DFT results

the aqueous ligand substitution [Bi(NH3)4(H2O)4]³⁺ + NH3 → [Bi(NH3)5(H2O)2]³⁺ + 2 H2O was studied in PBE0-D3(BJ)/SMD//B3LYP-D4 with no outer waters (remark: the same calculation in ωB97M-V/SMD missed its lab check; the method's mean absolute error on like measurements is 8.8 log units), where its lg K for complex formation at 25 °C equals 3.3. The reaction AsH3(g) → AsH2* + H* (dissociative adsorption; AsH2 goes to the Si atom and H to the Ge atom) at two neighbouring rebonded atoms at a step's foot (bare Si and bare Ge) on otherwise H-covered Si(001)-(2×1) with SB steps (rebonded) (4.73 nm² simulation cell) was studied in RPBE//r2SCAN+rVV10 (remark: r2SCAN+rVV10 missed its lab check on barriers), where its forward reaction barrier from the adsorbed state equals 0.11 eV, its ETS relative to separated reactants equals -0.44 eV and its barrier for the reverse reaction equals 1.47 eV. The C primary knock-on atom (PKA) in SiC (#216) (PKA bonded to 4 Si, 184-atom supercell, T = 0 K, recoil about 3° off [-1-1-1] and 3° from the direction to a bonded neighbor, impact parameter 0.1 Å with the Si atom 1.9 Å ahead) was studied in r2SCAN molecular dynamics, where its maximum kinetic energy of any atom other than the PKA at a recoil energy of 35.7 eV equals 21.5 eV, its maximum kinetic energy of any atom other than the PKA at a recoil energy of 42.8 eV equals 26.7 eV, its maximum kinetic energy of any atom other than the PKA at a recoil energy of 46.9 eV equals 29.6 eV and its maximum kinetic energy of any atom other than the PKA at a recoil energy of 51.4 eV equals 33.0 eV. Within HSE06 ΔSCF on r2SCAN+rVV10 geometries, a surface Hf atom (bonded to 5 O, and to O of the adsorbate; 2.4 Å below the adsorbate-free surface's top heavy atom) beside reacted HCHO (turned into CH3O2 (with OH from the slab, on Hf)) on amorphous HfO2 surface at a coverage of 6.7 OH per nm² (coverage 0.84 × 10¹⁴ cm⁻²) (remark: its lab check passed, but had no case like this; one small patch, and a learned potential made the glass; its calibration, in a metal, may not carry over; other products may be lower; less sure for a transition metal in a compound) is found to have a BE(Hf 4f7/2) relative to E_vac of the surface prior to adsorption (single-line experimental calibration) of 20.91 eV. A Ni_Si center in diamond cubic Si (#227) (uncharged) was studied in r2SCAN (remark: rough, as its electronic state depends on the k-points), where its nickel–silicon distance for the 2 closest silicon neighbors equals 2.22 Å and its nickel–silicon separation for the 3rd to 4th closest neighbouring silicon atoms equals 2.26 Å. The reaction Mo(PhEt)2 → Mo(PhEt)* + PhEt* (Mo(PhEt)2 = bis(ethylbenzene)molybdenum) at a full inhibitor layer of acetic acid (bound by AcOH → C2H3O2* + ½ H2; 5.6 per nm²) on clean (100) surface of TiN (1.78 nm² periodic slab model) was studied in rev-vdW-DF2//r2SCAN+rVV10 (remark: not checked against measurements; from a constrained structure, not a true saddle; its electronic state is in doubt), where its ETS relative to the separated reactants equals 6.77 eV, its transition-state energy relative to the adsorbed state equals 7.17 eV and its inhibitor-induced shift in transition-state energy (inhibited minus uninhibited surface, each at its best site) equals 6.56 eV. Within RPBE, the Σ43 (761)[-111] symmetric tilt grain boundary in fcc Cu (remark: the same calculation in r2SCAN missed its lab check) is found to have an interfacial energy of the grain boundary of 0.591 J m⁻². Within r2SCAN, a Cu_V center in VN (vanadium nitride) (#187) is found to have a Cu Bader charge of 0.65 e, a local magnetic moment on Cu of 0.0 μ_B, a trace of the relaxation volume tensor of 1.2 Å3, a minimum Cu-N distance of 2.15 Å and a minimum Cu-V distance of 2.58 Å.